formula; space group; theory; result
Al1 Zr4; No. 139; r²SCAN; "density 5.966 g/cm^3; mean distance to the closest neighbouring atom 3.063 angstrom; cell length a 3.174 angstrom; lattice constant c 21.66 angstrom; average of the 14 shortest interatomic distances from the Zr site 3.323 angstrom"
Sr2Sb2O7; C2/m; r²SCAN; average volume per atom 18 Å^3/atom